DFT results

SrIn2AsP (P-3m1) | DFT-HSE06 | calculated band gap 0.64 eV
HfSrF6 (Fm-3m) | DFT-r2SCAN | density 3.66 g/cm³ | cohesive energy 5.81 eV/atom
Fe3K3Cl13 (P2) | r²SCAN+rVV10 | density 2.35 g/cm³ | energy above competing phases 56 meV/atom | cohesive energy 3.28 eV/atom
TaI3Br2 (P63/mmc) | optB86b-vdW | volume 43.0 Å³/atom